Simulation summary

Ga8PAs4Sb3 (space group R3m), neutral Ga vacancy defect (site 5 of 8), relative to the pure elements, supercell of 48 atoms; PBEsol; formation energy 1.13 eV